Computed values

Pd$_{5}$ZnSe in P4/mmm; GGA-PBEsol; volume per atom 15.2 Å³/atom
ZrV$_{2}$C$_{2}$ in R$\bar{3}$m; r²SCAN; lowest zone-centre optic mode frequency (negative when imaginary) 139.2 1/cm
In3NbO4 in Imm2; M06-HF; theoretical bandgap 5.97 eV
Pt$_{3}$Se$_{6}$S$_{2}$ in P1; HSE06; formation energy from the elements -0.19 eV per atom
ScGaAlN$_{3}$ in I4mm, (110) plane strained biaxially by +1.5%; r²SCAN; strain energy E$_{s}$ 5.302 meV atom⁻¹; mean in-plane normal stress in the tension-positive convention 5.737 GPa
Cu$_{2}$CdSiSe$_{2}$Te$_{2}$ in C2; r²SCAN (remark: doubtful); static dielectric constant 12.1
Ca$_{2}$MoO$_{5}$ in C2, at 9 GPa; GGA-PBEsol; volume per atom 13.4 Å³/atom
Pt2Cu2InSn in I4mm; HSE06; volume per atom 16.8 Å³/atom
InAl$_{4}$N$_{5}$ in R$\bar{3}$m; GGA-PBEsol; incompressibility 242 GPa
CdHg$_{2}$ZnS$_{4}$ in Cm, uniaxial [100] strain of -1.5%; HSE06; lowest zone-centre optic mode frequency (negative when imaginary) 25.87 1/cm
Cd$_{4}$Zn$_{2}$STe$_{5}$ in P3m1; GGA-PBEsol; G$_{H}$ 14.34 GPa; isotropic Young's modulus in the Voigt–Reuss–Hill (VRH) scheme 38.86 GPa; elastic stiffness coefficient c$_{11}$ 62.81 GPa; elastic stiffness coefficient c$_{12}$ 35.74 GPa; elastic stiffness coefficient c$_{13}$ 31.07 GPa
ZrCo$_{2}$P$_{2}$ in P$\bar{3}$m1, at 4.5 GPa; r2SCAN+rVV10; DOS within ~0.2 eV of E$_{F}$ 0.788 states/eV per atom
Na$_{3}$HF$_{2}$ in Immm, +1.6% [001] uniaxial strain, lateral dimensions fixed; LDA; strain energy E$_{s}$ 0.529 meV atom⁻¹; uniaxial stress σ (positive in tension) 1.318 GPa
YHfGe in P4/nmm; GGA-PBEsol; formation energy from the elements -0.72 eV per atom
Ca$_{4}$Cu$_{3}$AuGa$_{2}$ in Cm, +2% biaxial strain parallel to (001), zero out-of-plane strain; r²SCAN (remark: without LO-TO splitting); highest optical phonon frequency at Γ 199 1/cm
SrLuAgSe$_{3}$ in Cmcm; GGA-PBEsol; hole effective mass (harmonic mean over directions) 0.342 m₀; G$_{H}$ 21.78 GPa; isotropic Young's modulus in the Voigt–Reuss–Hill (VRH) scheme 57.40 GPa; Poisson's ratio ν$_{H}$ in the Hill approximation 0.317; polycrystalline longitudinal sound velocity 3.417 km s⁻¹
Li$_{2}$SiN$_{2}$ in I4/mmm; LDA; hole effective mass (harmonic mean over directions) 1.254 m₀
Na$_{6}$OTe$_{2}$ in Fm$\bar{3}$m; LDA; theoretical bandgap 0.78 eV
Pt$_{2}$CuGa in P4/mmm; LDA; formation energy from the elements -0.50 eV per atom
NaInZrSe$_{3}$ in P2$_{1}$/m, same cell size and shape as AgInZrSe$_{3}$; r²SCAN; lowest zone-centre optic mode frequency (negative when imaginary) 11.01 1/cm
Ni$_{2}$Sn in Fd$\bar{3}$m; HSE06; volume per atom 13.7 Å³/atom
Rb$_{2}$GeF$_{4}$Br$_{2}$ in I4/mmm; PBEsol+D3(BJ); theoretical bandgap 3.80 eV
ZrSn$_{2}$S$_{4}$Se$_{2}$ in P3m1, at 3 GPa; r2SCAN+D3(BJ); lowest zone-centre optic mode frequency (negative when imaginary) 30.98 1/cm
Rh$_{2}$PtNiAl$_{4}$ in R$\bar{3}$m, sheared by +1.5% between the [1$\bar{1}$00] and [0001] axes; LDA; DOS within ~0.2 eV of E$_{F}$ 0.567 states/eV per atom
Y$_{2}$Sc$_{2}$Se$_{3}$S in Pm, (001) plane strained biaxially by -1%; r²SCAN; longest Y bond length in the first coordination shell 2.959 Å; strain along the (001) plane normal 0.825 %
NaO$_{2}$Cl in C2/c; r²SCAN; formation energy from the elements -0.72 eV per atom [expt.: formation enthalpy -307.02 kJ/mol (298 K)]
La$_{3}$YO$_{6}$ in Cm; HSE06; alloy formation enthalpy from the P$\bar{3}$m1 parent compounds La$_{2}$O$_{3}$ and Y$_{2}$O$_{3}$ 20.06 meV atom⁻¹
Zr$_{3}$B$_{4}$ in Immm, same cell size and shape as Ti$_{3}$B$_{4}$; WC; DOS within ~0.2 eV of E$_{F}$ 0.399 states/eV per atom
GaSb$_{2}$BAs$_{4}$ in P3m1; r2SCAN-L; DOS within ~0.2 eV of E$_{F}$ 0.409 states/eV per atom
cubic BaMoO$_{3}$, uniaxial [111] strain of -3%; HSE12s+SOC; volume per atom 12.7 Å³/atom
FeSi (iron monosilicide) in Pm$\bar{3}$m, at 9 GPa; AM05; DOS within ~0.2 eV of E$_{F}$ 0.360 states/eV per atom; mean Fermi speed 2.023 10⁵ m/s
Sc3ZnGa3Ge2 in P-62m; r²SCAN; ρ(300 K) 47.4 micro-ohm cm